compound  system  functional  remark  result
isolated H atom on suspended monolayer h-BN with one B monovacancy  landing-site geometry  RPBE-D3(0) on r2SCAN+rVV10 geometries  -  size of the largest atomic magnetic moment antiparallel to the main moment, integrated over its PAW sphere 0.53 μB; m_max in the PAW sphere 0.53 μB
one N₂ molecule on suspended graphene with a pore of one removed hexagon (six atoms)  TS geometry for crossing the membrane  rev-vdW-DF2 on r2SCAN+rVV10 geometries  a lower path may be missing; the gas bonds to the opening on its way, and may stay there; the molecule can also react with the sheet  size of the largest atomic magnetic moment antiparallel to the main moment, integrated over its PAW sphere 0.53 μB; m_max in the PAW sphere 0.53 μB
one CH4 molecule on free-standing monolayer 1H-MoS2 with a hole of one ring (three Mo and three S columns)  chemisorbed  HSE06-D3(BJ) on r2SCAN+rVV10 geometries  one such state, which may not be the lowest  size of the largest atomic magnetic moment antiparallel to the main moment, integrated over its PAW sphere 0.77 μB; m_max in the PAW sphere 0.77 μB; calculated E_gap(Γ) for a sheet supercell of 72 atoms 0.94 eV